Computed values

indium gallium oxide (amorphous, 2 In per 1 Ga), In atom (bonded to 5 O at 2.05 to 2.21 Å), defect-free, quenched sample 7 by r²SCAN (remark: such values missed their lab check, which had only other elements; a learned potential made the glass) -> ¹¹⁵In NQCC (C_Q) 181 MHz, η (EFG) 0.73
amorphous InGaZnO_x (In/Ga/Zn molar ratio 2/1/2), In atom (neighbours O at 2.09, 2.12, 2.18 and 2.18 Å; H at 1.81 Å; nearest metal Zn at 2.87 Å; 1.81 Å from the defect) at interstitial H (charge -1; as H on metal; nearest metals In at 1.8 Å, Zn at 1.9 Å, Ga at 2.7 Å, Zn at 2.8 Å and In at 3.6 Å) by r²SCAN (remark: such values missed their lab check, which had only other elements; a learned potential made the glass; usually not the lowest form at this charge; includes a lasting rearrangement of the glass) -> ¹¹⁵In NQCC (C_Q) 280 MHz, η (EFG) 0.57